Simulation summary

Ni adatom on free-standing monolayer GeSe (puckered); dielectric-dependent range-separated hybrid r²SCAN (remark: a charge is only barely stable); thermodynamically stable charge state with the Fermi level at mid-gap: 0.00 e; most positive stable charge state: 2 e; lowest accessible stable charge state q: -2 e
Ti (P63/mmc), Re on Ti's site at the top of the slip by 1/3[-12-10] on (10-10); r2SCAN (remark: not checked against measurements; a lower structure may be missing; this method probably overstates the magnetism); E_seg at the site nearest the fault plane, negative for binding: -0.474 eV; segregation energy at the lowest-energy site near the fault (negative = bound): -0.654 eV
beta-gallium sesquioxide (C2/m, monoclinic), phosphorus-for-oxygen substitution, 3-fold Ga-coordinated O site, mean distance 1.91 Å, total magnetic moment 1 μB for q = 0 and 0 μB for q = -1; r2SCAN (remark: one charge is never the lowest (negative U); such barriers missed their lab check, and real ones can be far lower); classical electron capture barrier at charge 0 from the configuration coordinate diagram: 0.00 eV; Marcus barrier for conduction-band electron capture by the 0 charge state: 0.00 eV
a-SiC:H (42 at.% H, Si40C44H60), reaction Si-C + HCl → Si-Cl + H-C of one molecule with one Si-C bond, for the bond that gave the lowest TS in the search; r²SCAN on r²SCAN+rVV10 geometries (remark: barely checked against measurements; the glass is a bond-switching model; probably about 0.2 eV too low, to judge by coupled cluster on molecules; the molecule may have easier ways to react); barrier height from the molecule's lowest-energy configuration adjacent to the bond: 0.64 eV
a-In–Ga–Zn–O with cation ratio In:Ga:Zn = 10:1:1, O atom (bonded to 2 In and 1 Ga; 3.16 Å from the defect) at an O vacancy (charge 0; the missing O was bonded to 3 In and 1 Ga; nearest metals Ga at 1.5 Å, In at 2.2 Å, In at 2.2 Å, In at 2.8 Å and In at 3.6 Å); HSE06 on r²SCAN geometries (remark: such values missed their lab check; a learned potential made the glass; the structure isn't a minimum in HSE06; includes a lasting rearrangement of the glass); C_Q(¹⁷O): 5.32 MHz
oxygen vacancy close to the interface between amorphous Al2O3 and (-201) β-Ga2O3, 3.3 Å into the β-Ga2O3 from interface 1, total charge +2, reaction: H in the O vacancy + H on a nearby anion → the vacancy + H2; r2SCAN (remark: one path at one site in one model; only H's modes are counted; not checked against measurements); vibrational zero-point term in the forward activation barrier for ¹H: -0.136 eV; forward-barrier shift from zero-point motion with deuterium: -0.096 eV; zero-point correction to the reverse barrier with hydrogen: -0.016 eV; zero-point contribution to the barrier of the back reaction with deuterium: -0.011 eV; zero-point energy of the products minus that of the reactants, with hydrogen: -0.120 eV; ZPE correction to the reaction energy (D): -0.085 eV
wurtzite GaN with 25% Zn and 25% Sn on the cation sublattice, fully relaxed, single Ga24Zn12Sn12N48 SQS, single domain; r²SCAN+rVV10 (remark: this method missed its lab check; the gap is narrow, which makes responses unsure); d33: 4.6 pm/V; d31: -2.3 pm/V; d15: -4.9 pm/V; d33,f (clamped film, along c): 3.21 pm/V
amorphous Ga-Zn-O with Ga:Zn = 5:1, O atom (bonded to 2 Ga and 1 Zn at 1.85 to 1.92 Å), defect-free quenched configuration #4; HSE06 on r²SCAN geometries (remark: such values missed their lab check; a learned potential made the glass); C_Q(¹⁷O): 4.91 MHz
amorphous In-Zn oxide (In:Zn = 1:2), O atom (neighbours In at 2.09 Å (which has 5 O), In at 2.22 Å (6 O), In at 2.29 Å (6 O), In at 2.31 Å (6 O)), defect-free, quenched sample 6, 1 eV broadening, energy scale calibrated to ZnO's measured peak; r²SCAN with a full core hole (remark: such values missed their lab check; a learned potential made the glass); O K-edge absorption onset at a cross section of 0.25 Mb: 531.30 eV; center of gravity of the O K-edge absorption from 528 to 548 eV: 538.09 eV; O K-edge NEXAFS peak position (1st of 2): 533.5 eV; O K-edge absorption peak energy (2nd of 2 peaks): 538.6 eV
ordered Hf0.5Zr0.5O2 (Pc, monoclinic), chromium-for-hafnium substitution, polar orthorhombic phase, Hf and Zr in alternate (001) planes, charge -1, spin 3/2, about C1 symmetry, nucleus: O with 2 Zr at 2.08 to 2.21 Å, 1 Cr at 2.21 Å and 1 Hf at 2.24 Å, 2.21 Å from the atom with the most spin; r²SCAN on HSE06 geometries (remark: in a test radical the isotropic part was over 25% off the all-electron value); ¹⁷O isotropic hyperfine coupling constant: -3.84 MHz; ¹⁷O anisotropic HFCC A_aniso (A∥ = A_iso + 2A_aniso): -0.84 MHz
5-atom Sb cluster on Ru(0001) covered by a full monolayer of H in fcc hollow sites, lowest-energy structure found, unreacted with the surface; r²SCAN+rVV10 (remark: this method missed its lab check; includes the adatoms' reaction with the surface's H; a larger cell may hold a lower, longer shape); energy gain per atom on clustering of isolated adatoms (positive if clustering is favourable): -0.18 eV; adatom detachment energy (one atom, final state an isolated adatom): -0.33 eV
yttrium aluminum garnet (Y3Al5O12), iron-for-yttrium substitution; r²SCAN with HSE06 band edges (remark: less sure for a partly filled d or f shell; a charge may not be stable; the carriers may be the host's own; the host's gap may be too narrow; this method missed its lab check); E(-/2-) - E_VBM: 5.96 eV; E_CBM - E(-/2-): 0.29 eV
an extra Ag atom in amorphous SiOCN with 11% H, charge +1, mean over cells; DD-PBE0 on r²SCAN geometries (remark: not checked against measurements; the glass is a bond-switching model); energy barrier to migrate 10 Å from the most stable site: 0.95 eV
a-In–Ga–Zn–O with cation ratio In:Ga:Zn = 1:4:1, In atom (bonded to 5 O at 2.05 to 2.19 Å), defect-free quenched configuration #8; HSE06 on r²SCAN geometries (remark: such values missed their lab check, which had only other elements; a learned potential made the glass); nuclear quadrupole interaction constant C_Q(¹¹⁵In): 209 MHz
bare anatase TiO2(101), surface O atom (bonded to 2 Ti, and to Si of the adsorbate; 0.1 Å above the adsorbate-free surface's top heavy atom) beside reacted SiH2Cl2 (split into ClH2Si (on O and Ti) and Cl (on Ti)), coverage 0.86 per nm²; PBEsol ΔSCF on r²SCAN+rVV10 geometries (remark: its lab check passed, but had no case like this; other products may be lower); O 1s core-level binding energy (CLBE, from the surface's pre-adsorption vacuum level, aligned to one measured peak): 536.67 eV; ΔEB(O 1s) relative to the substrate line: 1.00 eV
wurtzite gallium mononitride, complex of an aluminum-for-gallium substitution and a magnesium-for-gallium substitution, charge 0, spin 1/2, about C1 symmetry, nucleus: Mg with 4 N at 2.04 to 2.05 Å, part of the defect, 2.05 Å from the atom with the most spin; DD-PBE0 on HSE06 geometries (remark: may not be the lowest state of this charge; not fully relaxed; the cell is far too small for this state; the isotropic part lacks core polarization); ²⁵Mg isotropic hyperfine coupling constant: 1.75 MHz; anisotropic ²⁵Mg hyperfine coupling constant b (A∥ = a + 2b): -0.17 MHz